When an In atom (neighbours O at 2.06, 2.11, 2.17 and 2.18 Å; nearest metal Ga at 3.01 Å; 1.95 Å from the defect) at an O vacancy (charge +1; the missing O was bonded to 3 In; nearest metals In at 1.9 Å, In at 2.0 Å, In at 2.6 Å, Ga at 2.9 Å and In at 3.1 Å) in low-density non-crystalline InGaZnO4 (mass density 5.53 g/cm³) is calculated with LAK on r2SCAN geometries (remark: a learned potential made the glass; this form is never the stable one in HSE06), the s-orbital spin population in the atom's PAW sphere is 0.049 electrons, the np↑ − np↓ within the atomic PAW sphere is 0.051 electrons and the net spin of d character in the atom's projector augmented-wave sphere is 0.012 electrons.